{"formula": "Sr₂O(CN₂)", "sg": "R3̄m", "case": "V_O", "xc": "r²SCAN with HSE06 band edges", "remark": "further charges may be stable", "emission linewidth at room temperature for electron capture by the +2 charge state [eV]": 0.59}
{"formula": "α-AlF₃", "case": "Feᵢ", "xc": "HSE06", "PL band width W(300 K) for hole capture by the +1 state [eV]": 0.80}
{"formula": "h-BN", "sg": "P6₃/mmc", "case": "W_B", "xc": "DD-RSH-CAM", "ε(−/0) − E_v [eV]": 4.55, "E_c − ε(−/0) [eV]": 2.19, "ε(2−/−) − E_v [eV]": 6.15, "E_c − ε(2−/−) [eV]": 0.59}
{"formula": "MnZrSe₄", "sg": "P2/m", "xc": "r²SCAN+rVV10", "nearest atom-pair distance across the interlayer gap [Å]": 3.66}
{"formula": "Tl₂Au₂P₂Se₆", "sg": "C2/m", "case": "(100) slab, terminated by Se over Tl, from the bulk band edges", "xc": "r²SCAN+rVV10", "E_vac − E_VBM [eV]": 5.2}
{"formula": "FeSnF4", "sg": "P-1", "case": "(101) surface, ending in half a plane of Fe over F, from the bulk band edges", "xc": "HSE06", "E_vac − E_VBM [eV]": 5.2}
{"formula": "Na2LiBe2F7", "sg": "P-421m", "case": "(110) surface, ending in half a plane of Li over 2 F, from the bulk band edges", "xc": "r2SCAN", "conduction band minimum below the vacuum level [eV]": 0.8}
{"formula": "SrLaSbTe", "sg": "R3m", "case": "Mg_La, at the chemical potential limit most favorable to the defect", "xc": "r²SCAN+rVV10 with HSE06 band edges", "formation energy in the 0 charge state with the Fermi level at the valence band maximum [eV]": 1.47, "formation energy in the -1 charge state with the Fermi level at the valence band maximum [eV]": 1.50}
{"formula": "Sc6TeO12", "sg": "R-3", "case": "Mg on Sc's site", "xc": "r²SCAN with HSE06 band edges", "remark": "further charges may be stable", "N_unpaired (q = +1)": 0.00, "N_unpaired (q = 0)": 1, "N_unpaired (q = -1)": 0.00}
{"formula": "Cu₂TiTe₃", "sg": "C2/m", "case": "F_Te, Wyck. 4i, x/a = 0.42, y/b = 0, z/c = 0.64", "xc": "r²SCAN with HSE06 band edges", "N_unpaired (q = +1)": 0.00, "N_unpaired (q = 0)": 1}
{"formula": "YB3O6", "sg": "Ibam", "case": "Be on B's site, site 4b at 0.5 0 0.25, in the growth that favours it most", "xc": "r²SCAN with HSE06 band edges", "remark": "further charges may be stable", "formation energy in the 0 charge state with the Fermi level at the valence band maximum [eV]": 1.73, "formation energy in the -1 charge state with the Fermi level at the valence band maximum [eV]": 3.20}
{"formula": "gamma-Si₃N₄", "sg": "Fd3̄m", "case": "P_Si, on the 8a site, fractional coordinates 0.12, 0.12, 0.12", "xc": "HSE06", "ε(−/+) − E_v [eV]": 4.24, "E_c − ε(−/+) [eV]": 0.51}
{"formula": "DyMoO₄Cl", "sg": "C2/m", "case": "Cl vacancy hopping, ion charge: -1, path: the easiest", "xc": "HSE06 on a learned potential's paths", "diffusion energy barrier [eV]": 1.14}
{"formula": "Cu₂WO₄", "sg": "P1̄", "case": "F_O, Wyck. 2i, x/a = 0.49, y/b = 0.45, z/c = 0.66", "xc": "r²SCAN with HSE06 band edges", "ε(0/+) − E_v [eV]": 1.40, "E_c − ε(0/+) [eV]": 0.93, "ε(−/0) − E_v [eV]": 1.89, "E_c − ε(−/0) [eV]": 0.45}
{"formula": "Bi₂TeO₆", "sg": "P2₁/c", "case": "Hᵢ, equilibrated with the crystal's decomposition phases", "xc": "r²SCAN with HSE06 band edges", "remark": "further charges may be stable", "formation energy with the Fermi level at midgap [eV]": 1.08}
{"formula": "Cu₂CdGeTe₂.₅Se₁.₅", "sg": "I4̄2m", "case": "randomly mixed alloy", "xc": "r²SCAN+rVV10", "heat of formation [eV per atom]": -0.3}
{"formula": "Na₂PbI₄", "sg": "Cmmm", "case": "Mg_Na", "xc": "r²SCAN+rVV10 with HSE06 band edges", "remark": "further charges may be stable", "N_unpaired (q = +1)": 0.00, "N_unpaired (q = 0)": 1}
{"formula": "SrPd₂Ge₂", "sg": "I4/mmm", "case": "(001) slab, terminated by Sr over Ge", "xc": "r2SCAN", "workfunction [eV]": 2.4}
{"formula": "Hf2MnFe3", "sg": "R-3m", "case": "(01-12) surface, ending in half a plane of Hf over 2 Fe", "xc": "r2SCAN", "workfunction [eV]": 3.8}
{"formula": "γ-MnP₄", "case": "S_P, Wyck. 4a, frac. coords. 0.2 0.25 0.44, most defect-favoring growth limit", "xc": "r²SCAN with HSE06 band edges", "remark": "further charges may be stable", "formation energy with the Fermi level at midgap [eV]": 1.09}
{"formula": "NiP₄O₁₁", "sg": "P2₁/c", "case": "neutral V_Ni, under nickel-rich conditions", "xc": "r²SCAN+U", "formation enthalpy [eV]": 8.2}
{"formula": "CdZnO2", "sg": "Pna21", "case": "(100) surface, ending in CdZnO over O", "xc": "r2SCAN", "energy of filled surface states above the top of the valence band [eV]": 0.21, "scalar surface stress ½ Tr f (positive if tensile) [N/m]": -1.1}
{"formula": "Ga7AlP8", "sg": "F-43m", "case": "Al vacancy, in the growth that favours it most", "xc": "r²SCAN with HSE06 band edges", "remark": "further charges may be stable", "formation energy in the +1 charge state with the Fermi level at the valence band maximum [eV]": 2.03, "formation energy in the 0 charge state with the Fermi level at the valence band maximum [eV]": 3.51, "formation energy in the -1 charge state with the Fermi level at the valence band maximum [eV]": 4.21, "formation energy in the -2 charge state with the Fermi level at the valence band maximum [eV]": 5.27, "formation energy in the -3 charge state with the Fermi level at the valence band maximum [eV]": 6.60}
{"formula": "HgInAsSe", "sg": "R3m", "case": "La_Hg, at the chemical potential limit most favorable to the defect", "xc": "r²SCAN+rVV10 with HSE06 band edges", "formation energy in the +1 charge state with the Fermi level at the valence band maximum [eV]": 1.25, "formation energy in the 0 charge state with the Fermi level at the valence band maximum [eV]": 1.45}
{"formula": "ZrSiSe", "sg": "P4/nmm", "case": "(001) surface, ending in Se over Zr", "xc": "r2SCAN", "Se surface-atom displacement along the outward normal, referenced to the slab center [Å]": 0.06}
{"formula": "Si-I", "case": "Bi_Si–Fᵢ pair", "xc": "HSE06", "M_tot (q = +2) [μB]": 0, "M_tot (q = 0) [μB]": 0}
{"formula": "zinc-blende SiGe", "sg": "F-43m", "case": "B on Si's site next to a vacancy of Ge, an ordered alloy", "xc": "HSE06", "remark": "B_Si–v_Ge(-2) can rearrange into a lower defect; B_Si(-1) can rearrange into a lower defect; v_Ge(-3) can rearrange into a lower defect", "pairing energy for E_F at the CBM (> 0 is attractive) [eV]": -0.67}
{"formula": "orthorhombic BaTiO₃", "case": "Tiᵢ", "xc": "HSE06", "remark": "By its imaginary polar vibration the perfect crystal would distort at 0 K, and these numbers are for the undistorted form", "ε(3+/4+) − E_v [eV]": 2.21, "E_c − ε(3+/4+) [eV]": 1.71, "ε(2+/3+) − E_v [eV]": 3.82, "E_c − ε(2+/3+) [eV]": 0.09}
{"formula": "Nb₃Au₂", "sg": "I4/mmm", "case": "(001) slab, terminated by Au over Nb", "xc": "r2SCAN", "surface formation energy [J/m2]": 1.6}
{"formula": "alpha-Al₂O₃", "case": "F_O–Ge_Al pair", "xc": "HSE06", "remark": "some electrons of F_O–Ge_Al(-4) may be the host's own; shallow levels aren't counted", "lowest stable charge state [e]": -4}
{"formula": "Si₂ON₂", "sg": "Cmc2₁", "case": "Auᵢ, at the chemical potential limit most favorable to the defect", "xc": "r²SCAN with HSE06 band edges", "remark": "further charges may be stable", "formation energy with the Fermi level at midgap [eV]": 4.15}
{"formula": "ordered Hf₀.₅Zr₀.₅O₂", "sg": "Pc", "case": "V_Zr–Hᵢ pair, atomically ordered alloy", "xc": "r2SCAN", "ε(3−/−) − E_v [eV]": 0.82}